| Formula | Space group | System | Method | Remark | Result |
|---|---|---|---|---|---|
| amorphous In-Zn oxide (In:Zn = 1:1) | - | O atom (bonded to 2 In and 2 Zn; 3.58 Å from the defect) at an O vacancy (charge +2; the missing O was bonded to 4 In; nearest metals In at 2.3 Å, In at 2.3 Å, In at 2.3 Å, In at 2.5 Å and In at 3.3 Å) | LAK on r²SCAN geometries | such values missed their lab check; a learned potential made the glass; the structure isn't a minimum in HSE06; includes a lasting rearrangement of the glass | ¹⁷O quadrupole coupling C_Q (eQV_zz/h) 2.91 MHz |
| aqueous-phase scission of the molybdenum–oxygen bond in MoO2(OH)-OMoO2OH (a molecular model for MoO3) by the H2PO4⁻ ion | - | 3 additional explicit water molecules, 1 M etchant, pathway in which the metal first binds the incoming group | PBE0-D3(BJ)/SMD//B3LYP-D4 | this method missed its lab check; the vibrations don't confirm a saddle; the metal has fewer neighbors than in many solids, so may react far more easily than its film; the metal may hold too few waters; ωB97M-V's barriers on metals are below measured ones; forms with a further bridge, which can be much lower, were left out | Gibbs free energy of activation ΔG‡ at 25 °C for the greatest climb from the reactants or any previously reached minimum 28.1 kJ mol⁻¹; log₁₀(k_TST/s⁻¹) per bond (25 °C, [etchant] = 1 M) 7.9 |
| YNiC2 | Amm2 | r2SCAN structure, axes a < b < c | LAK + Boltzmann transport with a constant mean free path | not checked against measurements; the lattice has imaginary phonons at 295 K in one or more functionals | orbital contribution to the transverse MR ratio (3-axis avg., B·λ = 100 T·nm) 0.51 %; orbital contribution to the transverse MR ratio (3-axis avg., B·λ = 1000 T·nm) 23 %; three-axis-averaged longitudinal orbital magnetoresistance at Bλ = 100 T·nm 0.19 %; three-axis-averaged longitudinal orbital magnetoresistance at Bλ = 1000 T·nm 11 % |
| α-quartz SiO2 | P3221 | complex formed by nitrogen substituting for oxygen and a copper interstitial defect, charge-state-specific ground-state geometry | DD-r²SCAN | not checked against measurements | defect relaxation volume for q = 0 17.7 Å^3; biaxial strain coefficient of the formation energy, (001) plane, tensile strain positive, charge state q = 0 -87 meV/%; strain sensitivity of the defect formation energy under [100] uniaxial tensile stress, signed minimum over orientations (q = 0) -39 meV/%; maximum ∂E_form/∂ε over orientations, uniaxial tension along [100] with lateral relaxation, charge state 0 -35 meV/% |
| gas-phase dissociation InMeBr2 → InBr2 + CH3 | - | - | B2GP-PLYP-D3(BJ)//ωB97X-D3(BJ) | not checked against measurements | 0 K bond dissociation energy 2.52 eV |
| Pt adatoms on the Si-terminated (011) surface of PtSi (axes b < a < c) | - | surface cell area 1.58 nm² | r²SCAN+rVV10//rev-vdW-DF2 | not checked against measurements; the surface itself rearranges; at best metastable in rev-vdW-DF2; may be far too high, as forms that rebuild the surface were set aside | mean energy of formation per adsorbate from Pt(s) at 12.7 per nm² -0.09 eV |
| amorphous InGaZnO_x (In/Ga/Zn molar ratio 2/1/1) | - | O atom (bonded to 3 In and 1 Zn; 4.00 Å from the defect) at interstitial H (charge +1; as a hydroxyl; nearest metals Zn at 2.4 Å, Ga at 2.5 Å, In at 2.6 Å, In at 2.7 Å and In at 2.7 Å) | r²SCAN | not checked against measurements; a learned potential made the glass; without the cell's charged background, about 0.2 eV higher per unit of positive charge; with the core hole its sign may differ | O 1s BE shift (initial state only) vs. mean O BE of the defect-free film -0.06 eV; O 1s binding energy shift in the initial-state approximation, relative to the same atom without the defect 0.03 eV |
| O in place of one W atom 3.1 Å below the W(100) surface | - | O relaxes off the site | rev-vdW-DF2 | - | height h of O above the top atoms of the bare surface -3.14 Å; distance of O from the ideal lattice position 1.26 Å; O–W NN distance 2.07 Å; O Bader charge -1.17 e; maximum host-atom displacement 0.61 Å |
| indium gallium oxide (amorphous, 2 In per 1 Ga) | - | O atom (bonded to 4 In at 2.16 to 2.27 Å), quenched structure 1, no defects | HSE06 on r²SCAN geometries | such values missed their lab check; a learned potential made the glass | ¹⁷O quadrupole coupling C_Q (eQV_zz/h) 3.20 MHz |
| Fe-for-Hf substitution in a freestanding 1T-phase HfS2 monolayer | - | - | HSE06 | a hybrid suits the metal reservoir poorly; not checked against measurements | formation energy when neutral (from bcc Fe and hcp Hf) 5.16 eV |
| rutile MgF2 | P42/mnm | interstitial Cl | G0W0 from r²SCAN + r²SCAN relaxation energies | a lower state may be missing; the host's gap may be too narrow; not converged with the cell's size; not checked against measurements | transition level ε(+1/-1) measured from the VBM 4.73 eV |
| MoP | P-6m2 | Ru on Mo's site, rich limits set by the pure elements or spontaneous vacancies, ignoring other compounds | optB86b-vdW on r²SCAN geometries | not checked against measurements | solution energy of Ru under Mo-rich conditions, relative to bulk Ru 0.92 eV; solution energy of Ru under P-rich conditions, relative to bulk Ru -0.45 eV |
| gas-phase dissociative electron attachment e⁻ + AlMe2(hfac) → AlMe(hfac) + CH3⁻ | - | hfac: hexafluoroacetylacetonato | r²SCAN-D4//ωB97X-D3(BJ) | not checked against measurements | thermodynamic threshold (T = 0 K) 2.52 eV |
| SiBr* + H* → HBr* + Si* step on the Si-terminated (112) facet of tetragonal MoSi2 | - | - | harmonic transition-state theory on RPBE//rev-vdW-DF2 | - | log10 of the backward rate constant in site⁻¹ s⁻¹ at 300 °C and unit coverages 11.7 |
| amorphous InGaZnO_x (In/Ga/Zn molar ratio 4/1/1) | - | O atom (bonded to 1 In and 2 Ga; 3.27 Å from the defect) at an O vacancy (charge 0; the missing O was bonded to 1 In, 1 Ga and 2 Zn; nearest metals Ga at 1.6 Å, In at 1.7 Å, Zn at 2.4 Å, Zn at 2.5 Å and Zn at 3.5 Å) | LAK on r²SCAN geometries | such values missed their lab check; a learned potential made the glass | ¹⁷O quadrupole coupling C_Q (eQV_zz/h) 4.83 MHz |
| gas-phase ligand-exchange TS for NbI5 + AlH(CH3)2 → NbHI4 + Al(CH3)2I | - | reaction step 2 of 2 on the singlet potential energy surface | ωB97X-D3(BJ) | - | Al–I distance (bond formed in the reaction) 2.57 Å; Al-I Mayer bond order (bond formed by the reaction) 0.70 |
| CuAu-I ordered InGaAs2 | - | sulfur substituting for arsenic, In and Ga in alternate (001) planes (the real alloy is mostly random), charge +1, atom: In with 3 As at 2.61 to 2.62 Å and 1 S at 2.66 Å, 2.7 Å from the defect | r²SCAN ΔSCF | such values missed their lab check, which had only other elements; one k-point can split like atoms by about 0.3 eV | In 3d binding energy shift with respect to the pristine bulk 0.56 eV; initial-state In 3d binding-energy shift with respect to the pristine crystal 0.50 eV; final-state contribution to the In 3d core-level shift relative to the perfect crystal 0.06 eV |
| wurtzite AlN with Sc on 27.1% of the cation sites | - | (0001) film at +1% biaxial strain, one quasi-random Al35Sc13N48 cell | r²SCAN | the same calculation in r2SCAN+rVV10 missed its lab check | high-frequency dielectric constant perpendicular to the c axis 4.84; εzz^∞ (z ∥ c) 5.06 |
| gas-phase dissociation RuMeF3⁻ → RuMeF2⁻ + F | - | - | ωB97M-V//ωB97X-D3(BJ) | not checked against measurements | ΔE_diss(0 K) 4.48 eV |
| gaseous CoH(CO)3 | - | name: tricarbonylhydridocobalt | ωB97M-V//ωB97X-D3(BJ) | - | proportion of Co 3d character in the extra electron's orbital in the optimised anion structure 36 %; proportion of C 2p character in the extra electron's orbital in the optimised anion structure 28 %; proportion of H 1s character in the extra electron's orbital in the optimised anion structure 15 %; proportion of O 2p character in the extra electron's orbital in the optimised anion structure 11 %; proportion of Co 4s character in the extra electron's orbital in the optimised anion structure 5 %; weight of the relaxed anion's excess-electron orbital outside the span of the occupied free-atom shells 5 % |
| isolated neutral H–W atom pair | - | lowest-energy state found, with respect to the isolated atoms | scalar-relativistic ωB97M-V | not checked against measurements; lacks spin-orbit coupling, which matters here | interatomic potential at 0.45 Å 176.4 eV; interatomic potential at 0.5 Å 129.8 eV; interatomic potential at 0.6 Å 72.62 eV; interatomic potential at 0.7 Å 41.98 eV; interatomic potential at 0.8 Å 24.61 eV; interatomic potential at 0.9 Å 14.24 eV |
| hydroxylated monoclinic ZrO2 (-111) surface with a bridging OH density of 4.5 nm⁻² | - | HfCl4 adsorbed on a full inhibitor layer of butylphosphonic acid (bound by BuPO3H2 + OH* → PC4H10O3* + H2O; 4.5 per nm²), 1.33 nm² supercell | HSE06-D3(BJ)//r²SCAN+rVV10 | not checked against measurements; includes a rearrangement of the surface; the reference layer relaxed to a lower form | E_ads of the molecule (negative = bound) -1.42 eV |
| SiCl4 adsorbed on OH-terminated amorphous Al2O3 (7.2 OH nm⁻²) | - | molecular adsorbate, areal density 0.90 nm⁻² | RPA@PBEsol//r²SCAN+rVV10 | not checked against measurements; one small patch, and a learned potential made the glass; the surface is metastable, as it has a lower form; a bond of the surface opens | E_ads (negative for stable adsorption) -0.56 eV |
| uncovered (111) face of copper | - | surface Cu atom (bonded to 9 Cu, and to B of the adsorbate; 0.1 Å above the adsorbate-free surface's top heavy atom; one of 3 alike) beside reacted BBr3 (split into BBr2 (on Cu) and Br (on Cu)), coverage = 1.14/nm2 | r²SCAN+rVV10 | other products may be lower | minimum Cu–Cu bond length 2.48 Å; largest bond length d(Cu–Cu) 2.57 Å; r(Cu_surf–B_ads) 2.16 Å |
| Sr2N | R-3m | r2SCAN-optimized geometry | LAK + Boltzmann transport with a constant relaxation time | the same calculation in r2SCAN missed its lab check on Hall coefficients for a constant mean free path; without dispersion, so weakly bound layers or chains may lie too far apart; so anisotropic that a polycrystal's value can lie far from the mean | ordinary RH at 295 K (H ∥ a, low-field limit, negative if electron-like) -8.77 ×10⁻¹⁰ m³/C; RH (ordinary, B → 0, B ∥ c, T = 295 K, negative if electron-like) -5.88 ×10⁻¹⁰ m³/C; directionally averaged low-field Hall coefficient R0 at T = 295 K -7.81 ×10⁻¹⁰ m³/C |
| bare TiN(100) surface | - | reaction Ru(tmm)(CO)3 → Ru(tmm)(CO)2* + CO* (Ru(tmm)(CO)3 = tricarbonyl(trimethylenemethane)ruthenium) at a full inhibitor layer of N,N-dimethylaniline (bound by PhNMe2 → C8H10N* + ½ H2; 2.2 per nm²), 1.78 nm² supercell | r²SCAN+rVV10 | - | partial charge of the reacting Ti atom at the transition state from Bader analysis 1.89 e; partial charge of the reacting Ru atom at the transition state from Bader analysis 0.82 e; partial charge of the reacting C atom at the transition state from Bader analysis 1.04 e |
| amorphous In-Ga-Zn oxide (In:Ga:Zn = 1:1:4) | - | Zn atom (neighbours O at 1.93, 1.94 and 1.97 Å; H at 1.70 and 1.83 Å; nearest metal Zn at 2.65 Å; 1.7 Å from the defect) at an O vacancy holding two H (charge +1; as two H on metals; the missing O was bonded to 1 In and 3 Zn; nearest metals Zn at 1.8 Å, Zn at 1.9 Å, Zn at 2.1 Å, In at 2.6 Å and Ga at 3.2 Å) | LAK on r²SCAN geometries | a learned potential made the glass; this form is never the stable one in HSE06 | spin-up minus spin-down s-electron count in the atomic PAW sphere -0.012 electrons; p component of the local spin magnetization in the PAW sphere -0.012 electrons; local d spin magnetization in the PAW sphere 0.082 electrons |
| amorphous TiO2 with 4.1 OH per nm² | - | HfCl4 adsorbed on a full inhibitor layer of pyridine (bound by pyridine + H* → C5H6N*; 1.4 per nm²), 1.46 nm² cell | r²SCAN+rVV10 | not checked against measurements; includes a rearrangement of the surface; one patch of a glass that a learned potential made; the reference layer relaxed to a lower form | E_ads of the molecule (negative = bound) -1.64 eV |
| NH3* dissociation to NH2* + H* on C6H6/Mo(110) with 1.1 C6H6 species/nm² | - | surface cell area 1.75 nm² | optB88-vdW//rev-vdW-DF2 | the same calculation in rev-vdW-DF2 missed its lab check on clean surfaces' barriers; any barrier to entering the layer is left out | TS energy vs. gas-phase reactant -0.20 eV |
| non-symmetric 82° GB on (-5 5 -6)_1/(2 1 -1)_2 in the θ phase of CuAl2 | - | - | r²SCAN + Landauer transport | this method missed its lab check on pure metals' clean boundaries | AR 0.694 fΩ m²; mean electron reflection probability for incidence from the (-5 5 -6) grain 41.1 %; mean electron reflection probability for incidence from the (2 1 -1) grain 39.1 %; Landauer G/A 0.5786 ×10¹⁵ S/m² |
| Si(100)-(2×1), with one Cl on each dimer atom | - | Mo(CO)6 adsorbed, 1.18 nm² cell | ωB97M-V//r²SCAN+rVV10 | not checked against measurements | E_ads of the molecule (negative = bound) -0.36 eV |
| gas-phase reaction ZnH(vinyl) → Zn + C2H4 | - | - | transition-state theory on ωB97M-V//PBE0-D3(BJ) | not checked against measurements; spin-contaminated | log10 of the high-pressure-limit rate constant in s⁻¹ at 200 °C -22.8; log10 of the high-pressure-limit rate constant in s⁻¹ at 300 °C -16.4; log10 of the high-pressure-limit rate constant in s⁻¹ at 400 °C -11.9 |